Calculated properties

Calculations on the recoil ejection of HfCl from the surface of rearranged form of bare monoclinic HfO2(001), then modified (added HCl: 2.8 per nm²) (T = 0 K, supercell area 1.06 nm², outward normal recoil of the whole HfCl species, with its Hf atom 2.05 Å deeper than the topmost atom and 5 Hf–O bonds to the surface) with r2SCAN yield a mean Hf–O anchoring bond length, pre-kick of 2.12 Å, a d_Hf–Cl (intragroup, before kick) of 2.44 Å, a pre-recoil total Bader charge of the fragment of 1.89 e, a pre-kick Bader charge of the kicked Hf of 2.55 e and a mean partial charge from Bader analysis on the oxygen attached to it before momentum transfer of -1.29 e.